DFT results

According to harmonic transition-state theory on rev-vdW-DF2, the reaction CH3N(C)CH2* → CH3N(C)CH* + H* on Co(0001) (remark: this method missed its lab check on barriers) has a log10 of the forward rate coefficient in s⁻¹ at 200 °C of 9.6, a log10 of the forward rate coefficient in s⁻¹ at 300 °C of 10.3, a log10 of the forward rate coefficient in s⁻¹ at 400 °C of 10.8 and a log10 of the reverse rate constant in s⁻¹ at 300 °C, per site at unit coverages of 8.8. At the transition-state theory on rev-vdW-DF2//r²SCAN+rVV10 level, RuO4 adsorbed on a full inhibitor layer of trimethylamine (bound by NMe3 → C3H8N* + ½ H2; 3.2 per nm²) on clean Ru(0001) (1.57 nm² cell) (remark: not checked against measurements; with estimated vibrations) shows an Arrhenius activation energy of molecular desorption at 250 °C of 3.67 eV, a log10(k_des/s⁻¹) for molecular desorption at 150 °C of -26.0, a log10(k_des/s⁻¹) for molecular desorption at 250 °C of -17.6 and a log10(k_des/s⁻¹) for molecular desorption at 350 °C of -12.0.